DFT results

Ag1 Ga6 Sn1 (space group P4/mmm), gold-for-silver substitution, 1 in 4
functional: DFT-PBEsol
electronic DOS in a window of about ±0.4 eV centered on the Fermi energy: 0.371 states/eV per atom

Ag3 Pt2 (space group R3̄m), cadmium-for-silver substitution (next to 6 Ag and 6 Pt), 1 in 21
functional: rev-vdW-DF2
electronic DOS in a window of about ±0.4 eV centered on the Fermi energy: 0.396 states/eV per atom

6R-TaSe2 (space group R3m), Al substituting for Ta (site 1 of 2), 1 in 8
functional: r2SCAN+D3(BJ)
remark: doubtful: the cells may differ in a second way, such as a distortion that only some of them made, so their differences needn't come from the stated change
electronic DOS in a window of about ±0.4 eV centered on the Fermi energy: 0.423 states/eV per atom

O2 Pb1 (space group Pnma), zirconium-for-lead substitution, 1 in 8
functional: DFT (LDA)
remark: doubtful: the average over energy may be far from the value at the Fermi level itself, and can even change the other way
electronic DOS in a window of about ±0.4 eV centered on the Fermi energy: 0.404 states/eV per atom